First-principles data

[r2SCAN] MnAuO₃ in P-1, H substituting for O (HO) (next to 1 Au and 2 Mn), 1 out of 18 (remark: not the ground state): net μ_spin per cell = 25 μB, highest spin moment of any atom = 3.928 μB